BPSe4 in I-4, (100) facet, 8.4 Å film
functional: DFT (r2SCAN)
electron affinity (EA): 5.3 eV

CaCu2Si in P63/mmc
functional: r2SCAN+rVV10
average DOS within approximately ±0.2 eV of the Fermi level: 0.349 states/eV per atom

cubic Nb3Sn, As_Nb defect, 1 in 24
functional: DFT-PBEsol
average DOS within approximately ±0.4 eV of the Fermi level: 0.948 states/eV per atom

double perovskite MgLa2GeO6, Sn_Mg defect, 1 in 4
functional: DD-r2SCANH
theoretical occupied-unoccupied gap: 3.385 eV

In2Te in Cmcm, (100) surface, 6.5 Å film
functional: HSE12s
work function: 4.3 eV

TaNbAs2 in Imm2, neutral Nb vacancy, under -2.4% of biaxial strain in the (001) plane ({001} on the underlying tetragonal axes), 36-atom cell, from the pure elements
functional: SOGGA11
formation energy E_f: 3.6 eV

W3Mo3Ni2 in P4mm, neutral Ni_Mo defect (next to 6 Mo, 4 Ni and 2 W), 32-atom cell
functional: DFT (r2SCAN)
average DOS within approximately ±0.4 eV of the Fermi level: 0.815 states/eV per atom

Sr2Ir3AuGa4 in C222, Ge_Ga defect (site 1 of 3), 1 in 12
functional: BEEF-vdW
average DOS within approximately ±0.4 eV of the Fermi level: 0.489 states/eV per atom

In4P3Sb in R3m, (11-20) surface, 4.3 Å film
functional: DFT (LDA)
remark: doubtful: it includes the strain energy of another functional's geometry
surface energy per unit area: 0.5 J m-2

ZrAuGaSn in Pmmm, neutral Au vacancy, 32-atom cell
functional: DFT (r2SCAN)
average outward relaxation of the first-neighbor shell around the defect: -0.036 Å
maximum host-atom displacement: 0.060 Å

MoReS3Te in Pmn2_1, freestanding sheet, 1 layer
functional: rVV10
remark: doubtful
work function: 4.8 eV

Pt5Sn in C2/m
functional: r2SCAN+SOC
remark: doubtful: it includes the strain energy of another functional's geometry
ΔEf: -0.2 eV per atom

tetragonal Cu3AsS4, Pt_Cu defect (site 1 of 2), 1 in 12
functional: DFT (r2SCAN)
substitution energy: 1.2 eV

B5P2AsSb2 in Imm2, (010) facet, 6.8 Å film
functional: DFT (r2SCAN)
surface energy per unit area: 1.4 J m-2

Co2Pt3Cu in P4/mmm
functional: EAM (force field)
bulk modulus: 221 GPa

Sr2Ru2O7 in I4_1/amd, N_O defect (next to 4 Sr), 1 in 28
functional: hybrid DFT (HSE06)
average DOS within approximately ±0.4 eV of the Fermi level: 0.192 states/eV per atom
spin polarisation in the vicinity of the Fermi level: -99.96 %
largest on-site spin moment: 1.758 μ_B

CdSnCl6 in R-3, neutral Sn_i defect, 32-atom cell
functional: DD-r2SCANH
theoretical largest Eg near the Fermi energy: 2.735 eV
theoretical occupied-unoccupied gap: 2.735 eV

CsRbAu2S4 in P4/m
functional: DD-r2SCANH
theoretical band gap Eg: 2.4 eV

NbNi7 in P-6m2, neutral Nb_Ni defect (site 3 of 3), 24-atom cell, Nb-rich
functional: r2SCAN+SOC
remark: doubtful: it includes the strain energy of another functional's geometry
formation energy E_f: 0.3 eV

La2PbO5 in Pbam
functional: MACE-MPA-0 (machine-learned potential)
θD from elastic constants: 342.6 K

FeRh2Pt in I-4m2, (100) facet, 5.7 Å film
functional: DFT-PBEsol
surface energy per unit area: 2.6 J m-2

Sr4LiAg3Te4F4 in I-42m
functional: RS-DDH
theoretical band gap Eg: 2.7 eV

rock-salt ScS in Fm-3m, Pd substituting for Sc, 1 in 16
functional: PET-OMat-S (machine-learned potential)
substitution energy: 1.9 eV

RhPt2 in I4_1/amd, (101) facet, 7.6 Å film
functional: r2SCAN+SOC
remark: doubtful: it includes the strain energy of another functional's geometry
surface energy per unit area: 2.4 J m-2